{"compound": "W(CO)6 on the bare Ta-terminated θ-TaN(0001) surface", "system": "coverage 1.12 per nm², intact", "method": "r2SCAN+rVV10", "remark": "the surface is metastable, as it has a lower form", "closest bonding distance of adsorbate W to surface Ta [Å]": 2.79, "closest bonding distance of adsorbate C to surface Ta [Å]": 2.02, "closest bonding distance of adsorbate O to surface Ta [Å]": 2.14, "largest Δr(W–C) upon adsorption [Å]": 0.350, "largest Δr(C–O) upon adsorption [Å]": 0.331}